Calculations on Al<sub>2</sub>Rh<sub>2</sub>Ir<sub>2</sub>CdMg (P-4m2) with LAK (remark: doubtful: it includes the strain energy of another functional's geometry) yield a mixing energy relative to MgIrRhAl and CdIrRhAl in the F-43m structure of 5.733 meV atom⁻¹.